formula & space group & theory & bulk modulus B [GPa] \\
\hline
Y4Zn3In & Im-3m & r2SCAN meta-GGA & 65 \\
Pb2CaO3 & #62 & r2SCAN meta-GGA & 28 \\